- LaPTe [Pnma]: HSE06 hybrid DFT calculated Eg^dir 1.14 eV, calculated band-gap energy (incl. SOC) 0.85 eV, calculated Eg^dir (with SOC) 0.85 eV
- LiPaTiS4 [Imma]: r2SCAN meta-GGA density of states at the Fermi energy including spin-orbit interaction 0.42 per eV per atom
- Ac2HgO2 [I4/mmm]: r2SCAN+rVV10 principal component of the electric field gradient at the actinium site 8.48 ×10²¹ V/m², quadrupole asymmetry parameter for actinium 0.00, principal component of the electric field gradient at the oxygen site 0.59 ×10²¹ V/m², quadrupole asymmetry parameter for oxygen 0.00, magnitude of the O quadrupole coupling constant 0.364 MHz, highest nuclear quadrupole resonance frequency of oxygen 0.109 MHz
- RbPu2SbS8 [Cm]: HSE06 hybrid DFT calculated electronic band gap 1.42 eV
- SrSi2O5 [Cmce]: r2SCAN meta-GGA me*[010] 0.39 m_0, electron effective mass along the a axis 0.43 m_0, effective electron mass in the c direction 0.58 m_0
- AgSn4Se8 [R-3m]: r2SCAN+rVV10 Im ε_inter at ħω = 3 eV 6.1, Im ε_inter at ħω = 5 eV 12
- SrNiSn2 [Pnma]: r2SCAN meta-GGA ε1 at 633 nm 1.3, Im(ε) at 633 nm 12
- La3AgO6 [P2/m]: r2SCAN meta-GGA average Bader volume of Ag 16.5 Å3, average Bader volume of La 18.3 Å3, average Bader volume of O 13.9 Å3
- Cu2ZnSnS4 [P-42m]: r2SCAN meta-GGA per-atom electron population of the occupied Sn(5p) states 1.9, per-atom electron population of the occupied S(3p) states 4.9, sulfur 3p band centre (filled states only, valence band top at zero) -4.21 eV
- Bi(HSeO3)(SeO3) [Cmc2_1]: r2SCAN+rVV10 volume 16.4 A^3/atom
- Sc2In [P-62m]: r2SCAN meta-GGA ΔHf -0.42 eV/atom
- Fe6AlGe [P4/mmm]: r2SCAN meta-GGA mean ε2 over 800–2500 nm (interband only, no Drude term) 22